First-principles data

According to GGA-PBEsol, sillimanite (Al2SiO5) (space group Pnma) has a formation energy from the elements of -3.0 eV per atom. As measured, Al2SiO5 (Pnma) has a formation enthalpy of -2587.8 kJ/mol (sillimanite, 298 K).

According to r²SCAN+D3(BJ)-ATM, a Cd(Ca) center in monocalcium gallate (space group #227) (1-in-4 replacement) has a substitution energy E_sub of 3.6 eV.

At the r²SCAN level, a neutral Ir vacancy in RuIrO4 (space group Cmmm) (24-atom cell, from the pure elements) shows a ΔE_f of 3.5 eV.

At the r²SCAN+rVV10 level, a neutral V(Sc) center in thiospinel Sc₂MnS₄ (vs. pure elements, 28 atoms/cell) (remark: not the ground state; doubtful: it includes the strain energy of another functional's geometry) shows a ΔE_f of 8.7 eV.

According to DFT-LDA, a thin (101)-oriented layer of BaRu₂As₂ (approximately 8 Å thick, indexed in the ordered unit cell, with Sb on the outermost As sites) has an average DOS within approximately ±0.2 eV of the Fermi level of 0.993 states/eV per atom.

At the HISS level, the (11-20) surface of Rb2NaMnH6 (space group P-3m1) (5.9 Å film) shows a calculated band gap E_g of 2.8 eV.

According to r²SCAN, the (100) surface of SrRuIrGa2 (space group I-4m2) (6.4 Å film) has a specific surface energy of 1.6 J/m^2.

At the r²SCAN level, ordered Mg₀.₇₅Zn₀.₂₅S₀.₇₅Te₀.₂₅ (space group #25) shows a conduction-band effective mass of 0.26 m₀.

At the DFT-LDA level, a 2D form of ruthenium diselenide (space group #12) (thickness of 3 layers) shows a calculated band gap E_g of 0.6 eV. Experiment gives bulk RuSe2 (Pa-3) an optical gap of 1.0 eV (298 K).

At the MACE-MPA-0 (machine-learned potential) level, Ti2ZnSn (space group I4/mmm) shows an average volume per atom of 17 A^3/atom.

At the r²SCAN-L level, a neutral Nb(Ru) center (13-fold site) in NbRu₃Si₂ (space group #123) (24-site supercell) shows an average DOS within approximately ±0.4 eV of the Fermi level of 0.500 states/eV per atom.

According to r²SCAN+SOC, Zr5C4 (space group R-3m) has a calculated band gap E_g of 0.0 eV.